Q: What does r²SCAN give for monoclinic Y₂AgIn₂ (#12)?
A: The spectral width of the indefinite-permittivity range is 0.00 eV and the mean interband ε″ (800–2500 nm) is 35.

Q: What does r²SCAN give for Zr2Cu5Al (Pbam)?
A: The spectral width of the indefinite-permittivity range is 0.00 eV and the mean interband ε″ (800–2500 nm) is 35.

Task: estimate the r²SCAN result for Mg2WRh3 (P4/mmm).
Answer: spectral width of the indefinite-permittivity range 0.00 eV and mean interband ε″ (800–2500 nm) 32

Task: estimate the r²SCAN result for tetragonal Ba₂Pd₄ZnGa₃ (#115).
Answer: spectral width of the indefinite-permittivity range 0.00 eV and mean interband ε″ (800–2500 nm) 34

Q: What does r2SCAN+rVV10 give for tetragonal Sr₂Pd₄Bi₃Sb (#115)?
A: The spectral width of the indefinite-permittivity range is 0.00 eV and the mean interband ε″ (800–2500 nm) is 38.

Q: What does r²SCAN give for orthorhombic Ca₃Zn₈In₃ (#71)?
A: The spectral width of the indefinite-permittivity range is 0.00 eV and the mean interband ε″ (800–2500 nm) is 54.

Task: estimate the r²SCAN result for orthorhombic Ca₄PtCu₃ (#25).
Answer: spectral width of the indefinite-permittivity range 0.00 eV and mean interband ε″ (800–2500 nm) 24

Task: estimate the r²SCAN result for tetragonal LaPd₂SnSb (#129).
Answer: spectral width of the indefinite-permittivity range 0.00 eV and mean interband ε″ (800–2500 nm) 24

Q: What does r²SCAN give for tetragonal CaCu₂Ga₂ (#129)?
A: The spectral width of the indefinite-permittivity range is 0.00 eV and the mean interband ε″ (800–2500 nm) is 36.

Q: What does r²SCAN give for Rh3PdZn4 (P4/mmm)?
A: The spectral width of the indefinite-permittivity range is 0.00 eV and the mean interband ε″ (800–2500 nm) is 20.

Q: What does r²SCAN give for monoclinic Y₆As₂P₃S (#12)?
A: The spectral width of the indefinite-permittivity range is 0.00 eV and the mean interband ε″ (800–2500 nm) is 0.67.

Q: What does r²SCAN give for trigonal Au₂ZnGa₂ (#164)?
A: The spectral width of the indefinite-permittivity range is 0.00 eV and the mean interband ε″ (800–2500 nm) is 36.

Q: What does r²SCAN give for hexagonal ordered Hf₀.₅Ti₀.₅As (#187)?
A: The spectral width of the indefinite-permittivity range is 0.00 eV and the mean interband ε″ (800–2500 nm) is 38.

Q: What does r²SCAN give for monoclinic TaMo₃ (#11)?
A: The spectral width of the indefinite-permittivity range is 0.00 eV and the mean interband ε″ (800–2500 nm) is 43.

Task: estimate the r²SCAN result for tetragonal CaSc₄Cu₅ (#123).
Answer: spectral width of the indefinite-permittivity range 0.00 eV and mean interband ε″ (800–2500 nm) 25

Q: What does r²SCAN give for tetragonal BiHfSnO₆ (#102)?
A: The spectral width of the indefinite-permittivity range is 0.90 eV and the mean interband ε″ (800–2500 nm) is 0.07.

Task: estimate the r²SCAN result for orthorhombic Sr₅YZn₆ (#65).
Answer: spectral width of the indefinite-permittivity range 0.00 eV and mean interband ε″ (800–2500 nm) 32

Q: What does r²SCAN give for monoclinic Au₃Ga₂Bi₂ (#12)?
A: The spectral width of the indefinite-permittivity range is 0.00 eV and the mean interband ε″ (800–2500 nm) is 49.

Q: What does r²SCAN give for tetragonal LaPdPtSi₂ (#129)?
A: The spectral width of the indefinite-permittivity range is 0.00 eV and the mean interband ε″ (800–2500 nm) is 33.

Q: What does r2SCAN+rVV10 give for monoclinic LaY₅Te₆ (#12)?
A: The spectral width of the indefinite-permittivity range is 0.00 eV and the mean interband ε″ (800–2500 nm) is 4.4.

Q: What does r²SCAN give for rhombohedral Sc₈NSe₄S₃ (#166)?
A: The spectral width of the indefinite-permittivity range is 0.00 eV and the mean interband ε″ (800–2500 nm) is 23.

Task: estimate the r²SCAN result for BaPt2Ga5 (Immm).
Answer: spectral width of the indefinite-permittivity range 0.00 eV and mean interband ε″ (800–2500 nm) 34

Q: What does r²SCAN give for tetragonal Zr₃Cu₂Zn (#123)?
A: The spectral width of the indefinite-permittivity range is 0.00 eV and the mean interband ε″ (800–2500 nm) is 38.

Q: What does r²SCAN give for orthorhombic Sr₂RhSi₃ (#69)?
A: The spectral width of the indefinite-permittivity range is 0.30 eV and the mean interband ε″ (800–2500 nm) is 24.

Q: What does r²SCAN give for orthorhombic BaSrNi₂As₄ (#38)?
A: The spectral width of the indefinite-permittivity range is 0.00 eV and the mean interband ε″ (800–2500 nm) is 26.

Q: What does r²SCAN give for Ba2MgZn3Ga4 (P-4m2)?
A: The spectral width of the indefinite-permittivity range is 0.00 eV and the mean interband ε″ (800–2500 nm) is 25.

Task: estimate the r²SCAN result for tetragonal La₂RhAgC (#123).
Answer: spectral width of the indefinite-permittivity range 0.00 eV and mean interband ε″ (800–2500 nm) 21

Task: estimate the r²SCAN result for orthorhombic ScZr₂Rh (#71).
Answer: spectral width of the indefinite-permittivity range 0.00 eV and mean interband ε″ (800–2500 nm) 39

Task: estimate the r²SCAN result for orthorhombic Zr₄Ru₃Cu (#47).
Answer: spectral width of the indefinite-permittivity range 0.00 eV and mean interband ε″ (800–2500 nm) 34

Q: What does r²SCAN give for monoclinic La₂RuZn (#11)?
A: The spectral width of the indefinite-permittivity range is 0.00 eV and the mean interband ε″ (800–2500 nm) is 42.

Task: estimate the r²SCAN result for tetragonal BaAg₄In₄ (#137).
Answer: spectral width of the indefinite-permittivity range 0.00 eV and mean interband ε″ (800–2500 nm) 43

Q: What does r²SCAN give for monoclinic TaMo (#11)?
A: The spectral width of the indefinite-permittivity range is 0.00 eV and the mean interband ε″ (800–2500 nm) is 41.